Computed values

Sr3YNiO6 [R-3c] was studied in DFT-r2SCAN, where its magnetization M equals 0.09 μ_B/atom.

Experiment gives unstrained MgLa (Pm-3m) a band gap of 0 eV (a metal, no gap). Within DFT-PBE, B2 MgLa (-0.5% isotropic strain within the (110) plane) is found to have a theoretical band-gap energy of 0.00 eV.